MnAl2Te4 (I-4) | r²SCAN+rVV10 | G 17.7 GPa | elastic modulus 45.0 GPa | Poisson's ratio ν 0.27 | crystal density 4.67 g/cm³ | inverse volume compressibility 33.0 GPa | universal elastic anisotropy (AU) 0.93
Ca2Cu3AgAs4 (P-4m2) | r2SCAN | G 28.8 GPa | elastic modulus 77.5 GPa | Poisson's ratio ν 0.35 | crystal density 6.10 g/cm³ | inverse volume compressibility 84.1 GPa | universal elastic anisotropy (AU) 0.26
Fe3As (Pm-3m) | r2SCAN | G 64.3 GPa | elastic modulus 169 GPa | Poisson's ratio ν 0.32 | crystal density 7.89 g/cm³ | inverse volume compressibility 153 GPa | universal elastic anisotropy (AU) 0.87
Hf3Cu4Ga2 (P-62m) | r2SCAN | G 63.6 GPa | elastic modulus 167 GPa | Poisson's ratio ν 0.31 | crystal density 11 g/cm³ | inverse volume compressibility 146 GPa | universal elastic anisotropy (AU) 2.1